Simulation summary

We ran r2SCAN+rVV10 on Sr7CaN3 in P3m1 and found that its compression modulus is 27 GPa.